DFT results

| Crystal | Functional | Remark | Result |
|---|---|---|---|
| amorphous silicon aluminum oxynitride (Al/(Si+Al) = 0.21, N/(N+O) = 0.32) | r2SCAN+rVV10 | a learned potential made the glass | density 2.704 g/cm³; Young's modulus 129 GPa; mean coordination of the cations 4.05; mean bond length 1.704 Å; formation energy -2.29 eV/atom |
| amorphous Co74B17C9 | r2SCAN meta-GGA | a learned potential made the glass | density 8.207 g/cm³; mean coordination 11.8; mean bond length 2.370 Å; formation energy 0.125 eV/atom |
| amorphous W58Al17Fe15Cu10 | r2SCAN meta-GGA | a learned potential made the glass | density 14.04 g/cm³; mean coordination 12.6; mean bond length 2.772 Å; formation energy 0.276 eV/atom |
| amorphous silicon aluminum oxynitride (Al/(Si+Al) = 0.36, N/(N+O) = 0.2) | r2SCAN+rVV10 | a learned potential made the glass | density 2.719 g/cm³; Young's modulus 129 GPa; mean coordination of the cations 4.10; mean bond length 1.716 Å; formation energy -2.58 eV/atom |
| amorphous hafnium lutetium oxynitride (Lu/(Hf+Lu) = 0.36, N/(N+O) = 0.5) | r2SCAN+rVV10 | a learned potential made the glass | density 9.849 g/cm³; Young's modulus 146 GPa; mean coordination of the cations 5.65; mean bond length 2.180 Å; formation energy -2.69 eV/atom |
| non-crystalline hafnium aluminum oxide (Al/(Hf+Al) = 0.48) | r2SCAN+rVV10 | a learned potential made the glass | density 7.002 g/cm³; Young's modulus 158 GPa; mean coordination of the cations 5.61; mean bond length 1.989 Å; formation energy -3.51 eV/atom |
| amorphous P15Si15Te50S20 | r2SCAN+rVV10 | a learned potential made the glass | density 4.120 g/cm³; Young's modulus 17.5 GPa; mean coordination 2.48; mean bond length 2.443 Å; formation energy -0.0995 eV/atom |
| amorphous Zn0.56Ge0.28W0.16O1.6 | r2SCAN+rVV10 | a learned potential made the glass | density 5.508 g/cm³; Young's modulus 68.7 GPa; mean coordination of the cations 4.46; mean bond length 1.903 Å; formation energy -1.81 eV/atom |
| amorphous Ge50Ga20S30 | r2SCAN+rVV10 | a learned potential made the glass | density 4.403 g/cm³; Young's modulus 70.7 GPa; mean coordination 3.58; mean bond length 2.412 Å; formation energy -0.177 eV/atom |
| amorphous Se0.5Sb0.25Sn0.15Ag0.1 | r2SCAN+rVV10 | a learned potential made the glass | density 5.797 g/cm³; Young's modulus 25.6 GPa; mean coordination 3.28; mean bond length 2.738 Å; formation energy -0.207 eV/atom |
| Fe0.65B0.29Mo0.06 glass | r2SCAN meta-GGA | a learned potential made the glass | density 7.389 g/cm³; mean coordination 12.0; mean bond length 2.437 Å; formation energy -0.0123 eV/atom |
| amorphous Si0.59B0.31P0.1O1.9 | r2SCAN+rVV10 | a learned potential made the glass | density 2.123 g/cm³; Young's modulus 43.7 GPa; mean coordination of the cations 3.70; mean bond length 1.547 Å; formation energy -2.77 eV/atom |